Ag4 S1 Se3 Te4 Y4 [Pm] by B3LYP (remark: doubtful: it includes the strain energy of another functional's geometry) => ΔE_mix vs. R-3m YAgSeTe and R-3m YAgSTe 3.029 meV per atom
Ag2 S1 Se1 Te2 Y2 [Cm] by DFT-LDA (remark: doubtful: it includes the strain energy of another functional's geometry) => ΔE_mix vs. R-3m YAgSeTe and R-3m YAgSTe 8.890 meV per atom